DFT results

Formula & Space group & Case & Functional & Result \\
\hline
Co1 Fe1 Ni4 S8 & I4̄m2 & neutral sulfur-site vacancy (next to 1 Fe and 3 Ni), 28-atom cell & DFT-LDA & electronic DOS in a window of about ±0.4 eV centered on the Fermi energy 0.637 states/eV per atom; spin polarization ratio near the Fermi energy -14.24 % \\
Mo1 Si2 Zr2 & P4/mbm & neutral zirconium-site vacancy, 30-atom cell & r2SCAN meta-GGA & electronic DOS in a window of about ±0.4 eV centered on the Fermi energy 0.455 states/eV per atom \\
MnAl & Pm-3m & Rh substituting for Al, 1 in 16 & HSE06 hybrid DFT & electronic DOS in a window of about ±0.4 eV centered on the Fermi energy 0.299 states/eV per atom; spin polarization ratio near the Fermi energy -40.12 %; maximum local spin moment 4.023 μ_B \\
DyPtSb & F-43m & Pb substituting for Sb, 1 in 8 & DFT (PBEsol) & electronic DOS in a window of about ±0.4 eV centered on the Fermi energy 1.825 states/eV per atom; spin polarization ratio near the Fermi energy -83.01 %; M_tot per cell 39.32 μ_B; maximum local spin moment 4.813 μ_B \\
Co1 Ga2 Ti6 & P6̄2m & substitutional manganese impurity at the titanium site (14-fold site), 8.33% Mn & HSE06 hybrid DFT & electronic DOS in a window of about ±0.4 eV centered on the Fermi energy 0.572 states/eV per atom; spin polarization ratio near the Fermi energy 14.83 %; maximum local spin moment 4.092 μ_B \\
ordered Hf₀.₅Zr₀.₅Fe₂ & F4̄3m & neutral zirconium-site vacancy, 24-atom cell & DFT (PBEsol) & electronic DOS in a window of about ±0.4 eV centered on the Fermi energy 0.945 states/eV per atom; spin polarization ratio near the Fermi energy -2.37 %; M_tot per cell 23.13 μ_B; maximum local spin moment 1.836 μ_B \\
Ca2Co4Ga5Ge & P1 & far pair & HSE06 hybrid DFT & electronic DOS in a window of about ±0.4 eV centered on the Fermi energy 0.376 states/eV per atom \\
Mg2 Pd3 Sn2 & R3m & substitutional lithium impurity at the palladium site (site 2 of 3), 1 in 12 & SG4 & electronic DOS in a window of about ±0.4 eV centered on the Fermi energy 0.381 states/eV per atom \\
Ga3AlN3As & Pm & - & r2SCAN meta-GGA & electronic DOS in a window of about ±0.4 eV centered on the Fermi energy 0.039 states/eV per atom \\
Ga1 Rh4 Sc3 & R3̄m & neutral scandium-site vacancy (8-fold site), 32-atom cell & r2SCAN meta-GGA & electronic DOS in a window of about ±0.4 eV centered on the Fermi energy 0.311 states/eV per atom \\
Mo2 Ta5 W5 & C2/m & - & DFT (PBEsol) & electronic DOS in a window of about ±0.4 eV centered on the Fermi energy 0.562 states/eV per atom \\
C1 P1 Sb2 Ti4 & P3̄m1 & neutral oxygen interstitial, 32-atom cell & DFT (PBEsol) & electronic DOS in a window of about ±0.4 eV centered on the Fermi energy 0.566 states/eV per atom \\
Al2 C4 Ta3 Zr3 & P3m1 & neutral zirconium-site vacancy (site 3 of 3), 36-atom cell & r2SCAN meta-GGA & electronic DOS in a window of about ±0.4 eV centered on the Fermi energy 0.301 states/eV per atom \\
P1 Pt5 Tl1 & P4/mmm & neutral nitrogen interstitial, 28-atom cell & r2SCAN meta-GGA & electronic DOS in a window of about ±0.4 eV centered on the Fermi energy 0.305 states/eV per atom \\
Al2 Co1 Ir2 Mn1 Ti2 & P4̄m2 & substitutional rhenium impurity at the manganese site, 1 in 4 & DFT (PBEsol) & electronic DOS in a window of about ±0.4 eV centered on the Fermi energy 0.485 states/eV per atom; spin polarization ratio near the Fermi energy 17.11 %; M_tot per cell 0.295 μ_B; maximum local spin moment 0.280 μ_B \\
Mo2 Ti1 & Fd3̄m & - & SOGGA11 & electronic DOS in a window of about ±0.4 eV centered on the Fermi energy 0.728 states/eV per atom \\
Cr2Rh3 & I4/mmm & neutral O interstitial, 25-atom cell & HSE06 hybrid DFT & electronic DOS in a window of about ±0.4 eV centered on the Fermi energy 0.616 states/eV per atom \\
Sr1 Zn11 & I4₁/amd & - & optB88-vdW & electronic DOS in a window of about ±0.4 eV centered on the Fermi energy 0.190 states/eV per atom \\
Ca2 Ga3 Ir4 Sn1 & P4̄m2 & - & DFT (PBEsol) & electronic DOS in a window of about ±0.4 eV centered on the Fermi energy 0.427 states/eV per atom \\
Co2FeAl & Fm-3m & V substituting for Al, 12.5% V & DFT-LDA & electronic DOS in a window of about ±0.4 eV centered on the Fermi energy 0.849 states/eV per atom; spin polarization ratio near the Fermi energy -41.46 %; M_tot per cell 39.75 μ_B; maximum local spin moment 2.664 μ_B \\
SnPtS2Te2 & Pm & - & rVV10 & electronic DOS in a window of about ±0.4 eV centered on the Fermi energy 0.285 states/eV per atom \\
Bi1 Cd4 Pd4 & C2/m & - & DFT (PBEsol) & electronic DOS in a window of about ±0.4 eV centered on the Fermi energy 0.377 states/eV per atom \\
Sr2Ir3AgSn4 & P-4m2 & neutral Sn vacancy (site 2 of 3), 30-atom cell & rev-vdW-DF2 & electronic DOS in a window of about ±0.4 eV centered on the Fermi energy 0.617 states/eV per atom \\
Mo1 Nb5 & P4/mmm & substitutional manganese impurity at the niobium site (site 1 of 3), 1 in 20 & r2SCAN meta-GGA & electronic DOS in a window of about ±0.4 eV centered on the Fermi energy 1.070 states/eV per atom \\
Fe1 Ti2 V3 & R3̄m & - & optB88-vdW & electronic DOS in a window of about ±0.4 eV centered on the Fermi energy 1.101 states/eV per atom \\
Al2 Cu1 Pd1 & P4/mmm & neutral palladium-site vacancy, 32-atom cell & r2SCAN meta-GGA & electronic DOS in a window of about ±0.4 eV centered on the Fermi energy 0.208 states/eV per atom \\
Mn2 Ni9 Sb1 & P4/mmm & substitutional lead impurity at the antimony site, 1 in 4 & DFT (PBEsol) & electronic DOS in a window of about ±0.4 eV centered on the Fermi energy 1.014 states/eV per atom; spin polarization ratio near the Fermi energy 9.79 %; M_tot per cell 38.1 μ_B; maximum local spin moment 3.155 μ_B \\
ordered Ta₀.₅Nb₀.₅Zn & P4mm & - & DFT (PBEsol) & electronic DOS in a window of about ±0.4 eV centered on the Fermi energy 0.809 states/eV per atom; mixing energy relative to TaZn and NbZn in the P4/nmm structure 0.211 meV/atom \\
Bi2Sn3As6 & Cm & Pb substituting for Sn (site 3 of 3), 1 in 9 & DFT (PBEsol) & electronic DOS in a window of about ±0.4 eV centered on the Fermi energy 0.287 states/eV per atom \\
Pd3 Se4 & I4₁/amd & substitutional chlorine impurity at the selenium site, 1 in 16 & DFT-LDA & electronic DOS in a window of about ±0.4 eV centered on the Fermi energy 0.548 states/eV per atom \\
1T-tantalum disulfide & - & substitutional iodine impurity at the sulfur site, 12.5% I & LAK & electronic DOS in a window of about ±0.4 eV centered on the Fermi energy 0.485 states/eV per atom \\
As1 Ca1 Cu1 & I4₁md & - & HSE03 & electronic DOS in a window of about ±0.4 eV centered on the Fermi energy 0.166 states/eV per atom \\